| formula | case | theory | remark | ⁷¹Ga quadrupolar coupling constant C_Q [MHz] |
|---|---|---|---|---|
| a-InGaZnO4 at a low density of 5.24 g/cm³ | Ga atom (bonded to 5 O; 2.46 Å from the defect) at interstitial H (charge +1; as a hydroxyl; nearest metals Ga at 2.4 Å, Ga at 2.5 Å, Ga at 2.5 Å, Ga at 2.6 Å and Zn at 2.8 Å) | HSE06 on r2SCAN geometries | such values missed their lab check; a learned potential made the glass | -13.2 |